First-principles data

BaMo3Te3 (space group #176) by r2SCAN+rVV10 => bulk modulus K 56 GPa
cobalt titanate (space group #161) by r2SCAN => bulk modulus K 196 GPa
MnSc7V8O32 (space group #1) by r2SCAN => bulk modulus K 143 GPa
Ti5Ga2C3 (space group #166) by r2SCAN => bulk modulus K 163 GPa
YSc2O4 (space group #63) by r2SCAN+rVV10 => bulk modulus K 188 GPa
ordered HfGe0.5Si1.5 (space group #20) by r2SCAN => bulk modulus K 137 GPa
MgZn2Te3 (space group #9) by r2SCAN => bulk modulus K 45 GPa
YAgAl2 (space group R-3m) by r2SCAN => bulk modulus K 91 GPa
Na4Ni5O10 (space group #2) by r2SCAN+U => bulk modulus K 122 GPa
Sc3Sb2Se (space group #164) by r2SCAN => bulk modulus K 74 GPa
Cu2CdSiTe2Se2 (space group #42) by r2SCAN+rVV10 => bulk modulus K 62 GPa
ordered GeTe0.5S0.5 (space group #160) by r2SCAN+rVV10 => bulk modulus K 39 GPa